At the PET-OMAD-S (machine-learned potential) level, a Hf-on-Nb substitution (site 2 of 4) in Nb2AsP in P1, triclinic (site fraction 1/12) shows a ΔE_sub of -0.45 eV.

According to PBE, a Pt-on-Ni substitution in NiAl in R-3m, rhombohedral (+1.6% (0001) biaxial strain ({111} of the parent cubic lattice), 1 out of 16 replaced) has a ΔE_sub of -0.89 eV.

According to PET-OMat-S (machine-learned potential), an As-on-S substitution (site 2 of 4) in W3MoS4Te4 in Pm, monoclinic (site fraction 1/8) (remark: doubtful: it includes the strain energy of another functional's geometry) has a ΔE_sub of 1.58 eV.

At the PBE level, Pt substituting for Fe in FeNi2 in I4/mmm (1 in 9) shows a ΔE_sub of -0.24 eV.

According to PBE, Zn substituting for Cu in CuInS2 in P63/mmc (1 in 8) has a ΔE_sub of 0.31 eV.

At the PBE level, a Sb-on-Ta substitution (next to 6 N) in Ta3CN2 in P-6m2, hexagonal (site fraction 1/12) (remark: doubtful) shows a ΔE_sub of 5.67 eV.

According to PBE, a Sc-on-Zr substitution (site 1 of 2) in HfZr2TiSi4 in Pm, monoclinic (site fraction 1/8) has a ΔE_sub of 0.28 eV.

According to PBEsol, Cl substituting for Se in wurtzite ZnSe in P63mc (1 in 18) has a ΔE_sub of 1.14 eV.

At the PBEsol level, a Si-on-N substitution (site 3 of 3) in Sc4AlN5 in R-3m, rhombohedral (site fraction 1/20) shows a ΔE_sub of 7.38 eV.

At the r2SCAN level, Sb substituting for Ge (site 2 of 5) in Sn2Si3Ge5 in Cm (1 in 15) (remark: doubtful) shows a ΔE_sub of 0.63 eV.

According to PBE, As substituting for Ge (next to 1 Ge and 3 Si) in GeSi2 in P1 (1 in 8) (remark: doubtful: it includes the strain energy of another functional's geometry) has a ΔE_sub of 0.42 eV.

According to LDA, a Ta-on-Mo substitution in W2MoS6 in P1, triclinic (site fraction 1/4) (remark: doubtful: it includes the strain energy of another functional's geometry) has a ΔE_sub of -0.52 eV.